Computed values

Q: What does r2SCAN give for an O atom (bonded to 1 In and 2 Ga; 2.97 Å from the defect) at an O vacancy (charge +2; the missing O was bonded to 1 In and 2 Ga; nearest metals In at 2.3 Å, Ga at 2.5 Å, Zn at 2.9 Å, Ga at 3.1 Å and Ga at 3.5 Å) in a-InGaZnO₄ at a low density of 5.53 g/cm³ (remark: such values missed their lab check; a learned potential made the glass)?
A: The quadrupole coupling C_Q of ¹⁷O is 3.71 MHz and the field-gradient asymmetry η is 0.61.

Q: What does HSE06 give for O vacancy with added N near the amorphous Al₂O₃/amorphous In₃GaZn₂O₈ interface (0.6 Å into the amorphous In3GaZn2O8 from interface 2) (remark: one site in one model; this method missed its lab check)?
A: The isotropic N-14 hyperfine coupling of the atom with the most spin (charge state +3) is 21.7 MHz.

Task: estimate the r2SCAN ΔSCF on r2SCAN+rVV10 geometries result for a C atom (in CH2O; bonded to 2 H and O, and to O of the surface) of reacted HCHO (turned into CH3O2 (with OH from the slab, on Si)) on α-quartz SiO2(0001) with 9.7 geminal silanols per nm² (coverage 0.70 per nm²) (remark: not checked against measurements; other products may be lower).
Answer: core-level C 1s binding-energy shift (relative to C bonded to 2 H and O in gaseous HCHO) -0.79 eV, initial-state part of the C 1s shift (relative to C bonded to 2 H and O in gaseous HCHO) 0.70 eV and final-state (screening) part of the C 1s shift (relative to C bonded to 2 H and O in gaseous HCHO) -1.49 eV

Q: What does HISS give for fluorine at an interstitial site (Fᵢ) in monoclinic HfO₂ (space group P2₁/c, no. 14) (net spin 1 μB at charge 0 and 0 μB at charge -1, in a metastable form at charge -1) (remark: such values missed their lab check)?
A: The emission width at 0 K (electron capture at charge 0) is 0.64 eV.

Task: estimate the RPBE//rev-vdW-DF2 result for the reaction NHN* → N2* + H* on Mo(110).
Answer: activation barrier from the adsorbed reactant 1.18 eV

Task: estimate the harmonic transition-state theory on RPBE//rev-vdW-DF2 result for the reaction Ru(cymene)(chd)* → Ru(cyclo[C(C(CH3)2)CHCHC(CH3)CHCH])(chd)* + H* on Ru(0001) (chd: 1,3-cyclohexadiene, cymene: p-cymene).
Answer: log10 of the reaction probability per collision from the gas (300 °C) -17.2

Q: What does HSE06 on r2SCAN geometries give for the 90° Shockley partial dislocation in cubic ZnS (space group F4̄3m, no. 216) (Burgers vector 1/6⟨112⟩, line along ⟨110⟩, glide plane (111), lowest core structure found, dipole array with cores 18 Å apart) (remark: not checked against measurements; a split core, whose energy depends on the cell)?
A: The line energy (core, elastic and stacking fault parts, mean of the S and Zn cores) is 0.587 eV/Å.

Q: What does ωB97M-V/SMD//B3LYP-D4 give for the aqueous-phase reaction of HF₂⁻ with SiH₂(OH)-SiH₂SiH₃ (Si cluster model) that breaks the Si-Si bond (3 further explicit waters, etchant at 1 mol/L, associative path) (remark: this method missed its lab check)?
A: The gas-phase electronic part of the Gibbs energy barrier at 25 °C is -98.1 kJ/mol, the continuum solvation part of the Gibbs energy barrier at 25 °C is 89.9 kJ/mol, the zero-point part of the Gibbs energy barrier at 25 °C is 8.7 kJ/mol, the thermal enthalpy part of the Gibbs energy barrier at 25 °C is -0.3 kJ/mol and the entropic (-TΔS) part of the Gibbs energy barrier at 25 °C is 53.0 kJ/mol.

Q: What does r2SCAN give for diffusion of the interstitial C in bulk CsCl-type RuAl (remark: not checked against measurements)?
A: The migration barrier is 1.72 eV.

Q: What does LAK on r2SCAN geometries give for a Ga atom (neighbours O at 1.80, 1.84 and 1.87 Å; nearest metal Zn at 2.89 Å; 1.73 Å from the defect) with the most spin in its sphere at an O vacancy (charge +1; the missing O was bonded to 2 Ga and 1 Zn; nearest metals Ga at 1.7 Å, Zn at 1.9 Å, Zn at 2.5 Å, Ga at 3.2 Å and Zn at 3.6 Å) in amorphous oxide of Ga and Zn in the atomic ratio 1:2 (remark: not checked against measurements; a learned potential made the glass; the isotropic part lacks core polarization; this form is never the stable one in HSE06)?
A: The isotropic ⁶⁹Ga hyperfine coupling is 1407 MHz, the principal ⁶⁹Ga hyperfine value (smallest in size) is 1339 MHz, the principal ⁶⁹Ga hyperfine value (middle in size) is 1339 MHz and the principal ⁶⁹Ga hyperfine value (largest in size) is 1542 MHz.

Q: What does transition-state theory on optB88-vdW//r2SCAN+rVV10 give for the reaction C5H9O2* + H2 → tBuCOOH + H* at a full inhibitor layer of pivalic acid (bound by tBuCOOH → C5H9O2* + ½ H2; 3.4 per nm²) on bare copper(111) (1.48 nm² cell, gas at 10 Pa) (remark: r2SCAN+rVV10 missed its lab check on layers' densities and losses)?
A: The Arrhenius activation energy of the reaction from the adsorbed state (250 °C) is 0.68 eV, the log10 of the rate constant of the reaction from the adsorbed state in s⁻¹ (250 °C) is 5.3, the log10 of the reverse rate constant in s⁻¹ (250 °C) is 8.8, the Arrhenius activation energy of desorption of the gaseous product (250 °C) is 0.60 eV, the log10 of the rate constant of desorption of the gaseous product in s⁻¹ (250 °C) is 12.1 and the log10 of the reaction probability per collision (250 °C) is -8.7.

Task: estimate the RPBE//r2SCAN+rVV10 result for the reaction In(C2H5)* + F* + Zn(C2H5)2(g) → In(C2H5)2* + ZnF(C2H5)(g) at a top In atom (originally bonded to 3 O and 3 F) on F-covered bixbyite In₂O₃(111) with 3.4 F atoms per nm² (1.78 nm² cell) (remark: not checked against measurements; a state may be metastable).
Answer: reaction energy of the ligand's uptake 0.91 eV

Q: What does HSE06 on r2SCAN geometries give for an O atom (bonded to 1 In and 3 Zn; 3.20 Å from the defect) at an O vacancy (charge 0; the missing O was bonded to 2 In and 3 Zn; nearest metals Zn at 1.7 Å, In at 2.0 Å, Zn at 2.2 Å, Zn at 2.6 Å and In at 2.6 Å) in amorphous oxide of In and Zn in the atomic ratio 1:1 (remark: such values missed their lab check; a learned potential made the glass)?
A: The quadrupole coupling C_Q of ¹⁷O is -1.85 MHz.

Q: What does ωB97M-V//ωB97X-D3(BJ) give for gaseous Ge(allyl)2 (name: bis(allyl)germanium)?
A: The change in the cation's energy on relaxing from the neutral's geometry is -0.41 eV.

Q: What does r2SCAN+rVV10 give for a vacuum-separated ZrO₂ (111) slab containing 5 cation layers and constructed from the monoclinic structure (space group P21/c) (with 4 × (O replaced by 2 F) on each face per 49 Å² cell) (remark: not checked against measurements)?
A: The mean bond length of F bound to 1 cation (at the surface) is 1.89 Å, the mean Bader charge of F bound to 1 cation (at the surface) is -0.65 e, the mean bond length of F bound to 2 cations (at the surface) is 2.16 Å, the mean Bader charge of F bound to 2 cations (at the surface) is -0.75 e, the mean bond length of F bound to 3 cations (at the surface) is 2.25 Å and the mean Bader charge of F bound to 3 cations (at the surface) is -0.78 e.

Q: What does CCSD(T) with measured sublimation enthalpies and rev-vdW-DF2's formation energy of the solid give for MoO₂Cl₂(g) + 5 SiH₄(g) → MoSi₂(s) + SiCl₂(g) + 2 SiO(g) + 10 H₂(g)?
A: The reaction enthalpy at 298 K is -0.20 eV.

Task: estimate the RPBE result for Ni substituting for Si at the metastable form of the coincidence interface of Si-terminated NiSi2(111) with N-terminated TiN(111) (one antisite atom per 0.88 nm², matched at 7:12 surface cells, rotated by 10.9°, TiN strained by -2.8% and -2.8%) (remark: the same calculation in r2SCAN missed its lab check; an idealized interface, with no sites tried inside the TiN; the clean interface may be only metastable; the conductor would break within itself first; the fracture surfaces are metastable).
Answer: Rice-Wang change in the work of separation per antisite atom (negative if embrittling) (antisite atom on the NiSi2 fracture surface) -0.32 eV

Task: estimate the RPBE//rev-vdW-DF2 result for the reaction Ta(NH)Cl3* → Ta(HCl)NCl2* on N-terminated ε-TaN(10-11) (remark: this method puts whole depositions too far uphill).
Answer: reaction energy (each species adsorbed separately) 1.65 eV

Q: What does r2SCAN-D4/SMD//B3LYP-D4 with no outer waters give for the aqueous conversion of [TeCl4(H2O)2] (octahedral, singlet) to [TeCl4(H2O)] (square pyramidal, singlet) (balanced by liquid water) (remark: not checked against measurements)?
A: The standard Gibbs energy change at 25 °C is 3.0 kJ/mol.

Task: estimate the r2SCAN+rVV10 result for an O atom (bonded to 2 H, and to Al of the surface; donating an H bond to O) of intact adsorbed H2O on a-Al₂O₃ functionalized with OH at 7.2 groups/nm² (coverage 0.90 per nm²) (remark: one small patch, and a learned potential made the glass; the surface is metastable, as it has a lower form).
Answer: shortest bond length O-H 0.97 Å, longest bond length O-H 1.00 Å, bond length O-Al (to the surface) 2.18 Å, hydrogen-bond length from H to its acceptor (donated to O) 1.67 Å and height above the adsorbate-free surface's top heavy atom -1.5 Å

Q: What does HSE06-D3(BJ)//r2SCAN+rVV10 give for the reaction GeH4(g) → GeH3* + H* (dissociative adsorption) at the two atoms of one dimer (bare Si and bare Si) on clean Si(001)-(2×1) under −3.0% biaxial strain (2.22 nm² cell) (remark: not checked against measurements)?
A: The adsorption energy before reaction (negative if bound) is -0.57 eV and the reaction energy (from the separated reactants to the product) is -2.42 eV.

Task: estimate the LAK on r2SCAN geometries result for an O atom (neighbours Ga at 1.83 Å (which has 3 O), Ga at 1.85 Å (4 O), Zn at 1.91 Å (4 O); 2.95 Å from the defect) at an O vacancy (charge +1; the missing O was bonded to 1 Ga and 2 Zn; nearest metals Ga at 1.8 Å, Zn at 2.1 Å, Zn at 2.2 Å, Ga at 2.9 Å and Ga at 3.3 Å) in amorphous oxide of Ga and Zn in the atomic ratio 1:1 (remark: not checked against measurements; a learned potential made the glass; this form is never the stable one in HSE06).
Answer: isotropic ¹⁷O hyperfine coupling -104 MHz, principal ¹⁷O hyperfine value (smallest in size) -95.0 MHz, principal ¹⁷O hyperfine value (middle in size) -95.0 MHz and principal ¹⁷O hyperfine value (largest in size) -123 MHz

Task: estimate the PBE0-D3(BJ) result for gaseous RhF2.
Answer: dipole moment 0.00 D, HOMO energy -8.40 eV, calculated HOMO-LUMO gap 4.02 eV, zero-point energy 9.7 kJ/mol, standard entropy at 298 K 271 J/(mol K) and harmonic wavenumber of the strongest infrared band 703 cm-1

Q: What does r2SCAN give for a Ga atom (bonded to 6 O at 1.92 to 2.27 Å) in amorphous InGaZnO_x (In/Ga/Zn molar ratio 10/1/1) (defect-free, quenched sample 3) (remark: such values missed their lab check; a learned potential made the glass)?
A: The quadrupole coupling C_Q of ⁷¹Ga is 18.8 MHz and the field-gradient asymmetry η is 0.29.

Q: What does r2SCAN give for diffusion of the Co vacancy along the coincidence interface of B20 CoSi(001) with Ti-terminated TiN(111) (matched at 6:15 surface cells, rotated by 0°, TiN strained by 1.5% and -2.4%) (remark: this method missed its lab check; an idealized interface; the host has moments that may be an artifact; not relaxed in its magnetic state; the interface was relaxed in a higher electronic state)?
A: The segregation energy from the same defect in bulk CoSi (negative if bound) is -0.26 eV.

Task: estimate the HSE06 result for a tungsten atom occupying an yttrium lattice site (W_Y) in rhombohedral YOF (remark: spin-orbit coupling matters here, and is left out; less sure for a partly filled d or f shell; the host's gap may be too narrow).
Answer: transition level above valence band (-1/-2) 5.41 eV and transition level below conduction band (-1/-2) 1.22 eV

Q: What does PBEsol ΔSCF on r2SCAN+rVV10 geometries give for a Cl atom (in Cl2W; bonded to W) of reacted WCl5 (split into Cl2W (on Co and Si), 2 × Cl (on Si) and Cl (on Co and Si)) on pristine CoSi₂(111) terminated by a complete Si–Co–Si triple layer (coverage 0.91 per nm²) (remark: not checked against measurements; other products may be lower)?
A: The core-level Cl 2p3/2 binding-energy shift (relative to Cl bonded to H in gaseous HCl, after adding the adsorbate-free surface's work function) is -4.10 eV.

Q: What does ωB97M-V/C-PCM//B3LYP-D4 give for breaking of the Si–O bond in the SiO₂ model compound Si(OH)₂F-OSi(OH)₃ by HF combined with ethanoic acid under aqueous conditions (3 further explicit waters, etchant at 1 mol/L, its parts already together, an alternative to the lowest path found, associative path) (remark: this method missed its lab check)?
A: The Gibbs energy barrier at 25 °C (largest rise from the reactants or any minimum reached first) is 53.8 kJ/mol.

Q: What does r2SCAN give for the silicon-magnesium pair (Si_N–Mg_Si) in β-Si₃N₄ (charge -2, C1 but nearly Cs symmetry, local vibrational mode: the 3rd highest of 4 found about its light atoms, mostly of atoms other than the defect's Mg) (remark: further local modes may be missing; may lie within the host's longitudinal optical band)?
A: The share of the mode's kinetic energy (on an N 1.94 Å from the defect's Mg, the higher in share of 2 such) is 0.47, the share of the mode's kinetic energy (on an N 1.94 Å from the defect's Mg, the lower in share of 2 such) is 0.27, the share of the mode's kinetic energy (on a nearby Si, the highest in share of 3 such) is 0.06, the share of the mode's kinetic energy (on a nearby Si, the 2nd highest in share of 3 such) is 0.04 and the share of the mode's kinetic energy (on a nearby Si, the 3rd highest in share of 3 such) is 0.03.

Task: estimate the r2SCAN+rVV10//rev-vdW-DF2 result for the reaction cyclo[CH2CH2CH2CHCH]* → cyclo[CH2CH2CHCHCH]* + H* on Ni-terminated δ-Ni2Si(100) (axes b < a < c) (remark: the same calculation in rev-vdW-DF2 missed its lab check).
Answer: activation barrier from the adsorbed reactant 0.84 eV and energy of the transition state relative to the gas-phase reactant -0.94 eV

Q: What does PBEsol ΔSCF on HSE06 geometries give for an O atom (bonded to 3 Hf at 2.05 to 2.19 Å; 5.0 Å from the defect's centre; 4.3 Å into the amorphous HfO2 from the interface) at an O vacancy (charge +2; 1.7 Å into the amorphous HfO2 from the interface) in a stack of amorphous HfO2 on amorphous Al2O3 (remark: atoms' shifts narrowly missed their lab check; one small model of the interface; includes a wider rearrangement of the stack)?
A: The core-level O 1s binding-energy shift (relative to the same atom without the defect) is 1.22 eV, the initial-state part of the O 1s shift (relative to the same atom without the defect) is 1.16 eV and the final-state (screening) part of the O 1s shift (relative to the same atom without the defect) is 0.06 eV.

Task: estimate the r2SCAN-D4//ωB97X-D3(BJ) result for the vapor-phase elimination of atomic F from GeF₂I₂ to give GeFI₂ (remark: not checked against measurements).
Answer: bond dissociation energy at 0 K 4.85 eV